| Compound | Space group | Case | Method | E_vac − E_CBM [eV] |
|---|---|---|---|---|
| GeSiO4 | P21 | (001) surface, 7.0 Å film | LDA | 4.99 |